1. nickel monosilicide in Pnma, point defect Pt_{Ni}, MnP-type structure, 96-site supercell: r2SCAN (remark: not checked against measurements) site preference energy relative to Pt on the Si site, in the Si-rich limit 2.30 eV, site preference energy vs. Pt_i, Si-rich limit 1.84 eV